First-principles data

calcite (calcium carbonate); r2SCAN; rate of change of the top mode's frequency with pressure: 5.8 cm-1/GPa; mode gamma of the highest-energy phonon: 0.32; lowest mode Grüneisen constant from 50 cm-1 upwards: -4.8; bulk modulus: 79 GPa; vs lab value: bulk modulus = 74.68 GPa (calcite, 298 K, adiabatic, Hill average of single-crystal stiffnesses, ultrasonic pulse)
In6IrO12 (R-3); r2SCAN; average on-site force constant of In: 244 N/m; average on-site force constant of Ir: 697 N/m; average on-site force constant of O: 199 N/m
magnesium orthotellurate (No. 146); r2SCAN; average on-site force constant of Mg: 171 N/m; average on-site force constant of Te: 791 N/m; average on-site force constant of O: 242 N/m
ScIn3S6 (No. 146); r2SCAN; rate of change of the top mode's frequency with pressure: 7.6 cm-1/GPa; mode gamma of the highest-energy phonon: 1.91; lowest mode Grüneisen constant from 50 cm-1 upwards: 0.7; bulk modulus: 84 GPa